Crystal; Symmetry; Theory; Result
Pb4S2SeTe; I-42m; DFT (r2SCAN); lowest optical phonon at the zone centre (negative if imaginary) -29.35 cm⁻¹
PdPt3Te4 (palladium platinum telluride); C2/m; DFT-PBEsol; lowest optical phonon at the zone centre (negative if imaginary) 44.58 cm⁻¹
Ca2LaTaO6 (calcium lanthanum tantalum oxide); P21/c; DFT-PBEsol; "lowest optical phonon at the zone centre (negative if imaginary) -27.98 cm⁻¹; mean electronic relative permittivity 4.544; long-wavelength refractive index (mean over directions) 2.132"
Y-Pd-Li-Zn compound Y6Pd2LiZn3; I4mm; DFT (r2SCAN); lowest optical phonon at the zone centre (negative if imaginary) 50.92 cm⁻¹